Computed values

Formula  Space group  Case  Theory  Remark  Result
diffusion of the pair of substitutional Mn and a vacancy on Ru sites along the Σ5 (310)[001] symmetric tilt grain boundary in CsCl-type RuAl  -  -  DFT-PBEsol  not checked against measurements; a path might leave an antisite behind  barrier height for diffusive migration along [1-30] 3.72 eV; migration barrier along the easiest direction, referenced to bulk -1.22 eV; migration barrier in the easiest direction minus the bulk's, plus the segregation energy -2.25 eV
a free-standing (101) film of 6 cation layers cut from tetragonal (P42/nmc) ZrO2  -  indexed on a 3.6 × 3.6 × 5.2 Å cell, 1×2 cell, bare, doped with 2 Y for Zr and 1 O vacancy per 91 Å² cell, dopants in the second cation layer  r²SCAN+rVV10  not checked against measurements  layer-resolved mean bond-vector change on doping, cation layer 1 from the dopant side 0.37 Å; layer-resolved mean bond-vector change on doping, cation layer 2 from the dopant side 0.22 Å; layer-resolved mean bond-vector change on doping, cation layer 3 from the dopant side 0.09 Å; layer-resolved mean bond-vector change on doping, cation layer 4 from the dopant side 0.04 Å; layer-resolved mean bond-vector change on doping, cation layer 5 from the dopant side 0.02 Å; layer-resolved mean bond-vector change on doping, cation layer 6 from the dopant side 0.02 Å
Si vacancy decorated with 2 H atoms near the interface of Si4O5N2 on Si(001)  -  1.0 Å into the Si from interface 1  DFT-HSE06  one site in one model  total spin magnetisation in charge state +2 0.00 μ_B
hydroxylated monoclinic HfO2(001) surface (7.6 bridging OH/nm²)  -  O atom (in Cl2HHfO; bonded to H and Hf, and to Hf of the surface) of the adsorbed product of the step O-HfCl3* + H2O → O-HfCl2(OH)* + HCl (earlier: HfCl4 binds at O-H and loses Cl as HCl), coverage 0.95 per nm²  r²SCAN on r²SCAN+rVV10 geometries  the product may have lower forms  ground-state Bader charge of O -1.31 e; QTAIM charge of O in the presence of the core hole, including the hole's charge -0.84 e; ΔN_Bader of the adsorbate (core-hole state minus ground state, overestimates charge transfer) 0.22
clean Co(0001)  -  C atom (bonded to 3 H and C) of intact adsorbed EtCOOH, coverage 1.19 per nm²  PBEsol ΔSCF on r²SCAN+rVV10 geometries  its lab check passed, but had no case like this; the hole is probably overscreened in this small cell  C 1s BE (vs. EF, one-point calibration to experiment) 285.25 eV
the aqueous cleavage of the Si-N bond of Si(CH2SiH3)(OH)2-NHSiH3 (a cluster model of SiCN) by OH⁻ with N(CH3)4⁺  -  3 further explicit waters, etchant at 1 mol/L, its parts already together, an alternative to the lowest path found, associative path  ωB97M-V/C-PCM//B3LYP-D4  this method missed its lab check; ωB97M-V's Si-N barriers are far below those from measured etch rates  maximum Gibbs energy rise from the reactants or any minimum to a later transition state at 25 °C 74.1 kJ mol⁻¹
Mg at the Σ7 (0001) twist grain boundary in hcp Ru  -  substituting for Ru, 2.26 solute atoms per nm²  DFT-r2SCAN  -  minimum Mg-Ru internuclear distance 2.60 Å; q_Bader(Mg solute) 1.59 e; segregation-induced normal expansion of the grain boundary, relative to the undecorated boundary 0.04 Å
a Si vacancy near the interface of Al2O3 on Si(001)  -  8.6 Å into the Si from interface 1, the upper (001) face of Si against Al2O3, at a site bonded to 4 Si  HISS  one site in one model; a nearby site is lower; a lower state of another sort isn't counted; the defect moves or rebonds away from this site; the same calculation in HSE06 missed its lab check  ε(0/-1) − E_VBM, Si 0.83 eV
individual Pd atom on an uncovered TiC(100) substrate  -  -  transition-state theory on r²SCAN+rVV10  this method missed its lab check on barriers  k_hop per path along the easiest direction (T = 25 °C) 2.8e+07 s⁻¹; k_hop per path along the easiest direction (T = 100 °C) 2e+08 s⁻¹; k_hop per path along the easiest direction (T = 250 °C) 1.9e+09 s⁻¹; k_hop per path along the easiest direction (T = 400 °C) 6.8e+09 s⁻¹
perovskite CaTiO3 with 2 Ca replaced by Na and 2 Ti by Nb in a supercell of 8 formula units  -  one quasi-random cell, stress-free, space group P1, pseudocubic axes a ≤ b ≤ c, single domain at 0 K and fixed strain  r²SCAN+rVV10 with PBEsol's Born charges and ε∞  this method missed its lab check; the perovskite cell's tilts and polarity may come from its cation order; the cell is polar, so this may be a frozen ferroelectric's response; its force constants are noisier than usual; r2SCAN+rVV10 overestimates undoped CaTiO3's permittivity  directionally averaged static relative permittivity εr 143; zero-frequency relative permittivity along a 198; zero-frequency dielectric constant for E ∥ b 160; static k value in the c direction 71.9
F-precovered (15.4 atoms/nm²), Si-terminated C54-TiSi2(111) with adsorbed SiH2Cl  -  1.36 nm² cell  rev-vdW-DF2  the surface itself rearranges; the layer rearranges into a lower form than its reference; an adsorbed state may be short-lived; the layer has a lower arrangement that the search missed; may include a further rebuilding of the surface  shortest Si(adsorbate)–Si(surface) bond length 2.35 Å; Si-H bond length of the adsorbed species 1.48 Å; Si-Cl bond length of the adsorbed species 2.06 Å
hexagonal lanthana  P-3m1, trigonal  complex formed by an oxygen vacancy defect and a hafnium substitutional on lanthanum, charge -3, spin 1, on the O site with 4 La at a mean 2.39 Å, about Cs symmetry, nucleus: O with 1 Hf at 2.04 Å and 4 La at 2.36 to 3.16 Å, 4.58 Å from the atom with the most spin, mean of 2 alike  DFT-HSE06  the ground state is unsure  a_iso(¹⁷O) -0.73 MHz; uniaxial hyperfine constant b of the oxygen-17 nucleus (A∥ = a + 2b) -1.26 MHz; ¹⁷O CQ -2.06 MHz; quadrupolar asymmetry parameter ηQ 0.56; integrated spin magnetization in the atom's Voronoi volume 0.038 electrons; p-orbital spin population in the atom's PAW sphere 0.006 electrons